DFT results

At the LDA level, the Ba-Li-In compound Ba<sub>2</sub>Li<sub>6</sub>In (#164) ([0001] axis strained uniaxially by +1.5%) shows a volume of 26.4 Å³ per atom.
At the HSE06 level, Sc<sub>6</sub>AsN<sub>5</sub> (#157) ((0001) in-plane biaxial strain of +1%) shows a calculated smallest direct gap of 2.744 eV, an energy relative to the unstrained cell of 1.354 meV/atom and a mean in-plane stress, positive in tension of 1.317 GPa.